{"compound": "YZn2", "space_group": "Imma, #74", "method": "r2SCAN", "N(E_F) [per eV per atom]": 0.52}
{"compound": "KTlAsSe3", "space_group": "Pmmn, #59", "method": "r2SCAN+rVV10", "N(E_F) [per eV per atom]": 0.077}
{"compound": "FeNi", "space_group": "Cm, #8", "method": "r2SCAN", "N(E_F) [per eV per atom]": 0.73}
{"compound": "V2MoF8", "space_group": "C2/m, #12", "method": "r2SCAN+U", "N(E_F) [per eV per atom]": 0.70}